Simulation summary

free-standing (011) slab of polar orthorhombic (Pca21) Hf0.5Zr0.5O2 with 8 cation layers, polar axis [001], Hf planes alternating with Zr planes, NH-for-O substitution at a coverage of 1 per 37 Å² on each surface | r²SCAN+rVV10 (remark: not checked against measurements; it may have no barrier to the lower form; only metastable) | mean N–cation bond distance, N with 4 cation neighbors, film interior 2.12 angstrom | average Bader charge of μ4-N in the interior of the film -1.67 e